When YbFe5P3 (space group Pnma) is calculated with r2SCAN, the number of 5d electrons per ytterbium atom in filled states is 2.5, the number of 4f electrons per ytterbium atom in filled states is 13.6, the mean energy of the filled ytterbium 4f states measured from the Fermi level is -0.48 eV, the number of 3d electrons per iron atom in filled states is 6.7, the mean energy of the filled iron 3d states measured from the Fermi level is -3.00 eV and the number of 3p electrons per phosphorus atom in filled states is 3.9. We ran r²SCAN+U shifted to the HSE06 gap on Cr2Ti5O13 (chromium titanium oxide) (space group P-1, no. 2) and found that its static refractive index n(0) is 2.37, its electronic dielectric constant is 5.62, its n at 589 nm is 2.48, its optical anisotropy Δn in the long-wavelength limit is 0.147, its 589 nm birefringence is 0.161 and its Abbe number is 15.